Calculated properties

hybrid DFT (HSE06) run on GaSn (P-6m2) finished: calculated electronic band gap = 0.00 eV
hybrid DFT (HSE06) run on BaMg2Au2 (I4/mmm), uniaxial strain ∥ [001]: +0.75% finished: calculated electronic band gap = 0.00 eV
hybrid DFT (HSE06) run on Na2SrMnP2O8 (P-3m1) finished: calculated electronic band gap = 5.32 eV
v2-sregTM run on Sr4Hf4O11 (Amm2) finished: calculated electronic band gap = 0.76 eV
hybrid DFT (HSE06) run on CrPd2Ag (P4/mmm), P = 4 GPa finished: calculated electronic band gap = 0.00 eV
HSE03 run on Zr2MnSi2 (C2/m) finished: calculated electronic band gap = 0.00 eV
PBE0 run on HgZn4Te5 (R3m) finished: calculated electronic band gap = 1.92 eV
HSE12s run on TeP2O6F2 (P-3), +1% isotropic strain within the (0001) plane finished: calculated electronic band gap = 5.16 eV
SCAN run on W5Ta (P4/mmm), +2% biaxial strain in the (001) plane finished: calculated electronic band gap = 0.00 eV
DFT (r2SCAN) run on In3Ga5As8 (R3m) finished: calculated electronic band gap = 0.18 eV
DFT (r2SCAN) run on MgCu2-type ScAl2 finished: calculated electronic band gap = 0.00 eV [expt.: band gap = 0 eV (C15 (Cu2Mg type), a metal, no gap)]
DSH run on CsPbInCl6 (P312) finished: calculated electronic band gap = 6.38 eV
HSE12s run on SrRu2Ga5 (Immm), fixed SrCo2Ga5 cell finished: calculated electronic band gap = 0.00 eV
DFT (r2SCAN) run on L12 TiPd3 (Pm-3m), -2% isotropic strain within the (111) plane finished: calculated electronic band gap = 0.00 eV
DFT-PBEsol run on MnIr2 (Cmcm) (remark: not the ground state; doubtful) finished: calculated electronic band gap = 0.00 eV
HSE06+D3(BJ) run on Ta2O5 (P-1), on the lattice of V2O5 finished: calculated electronic band gap = 4.77 eV [expt.: Ta2O5 (phase not stated): band gap = 4.0 eV (n-type)]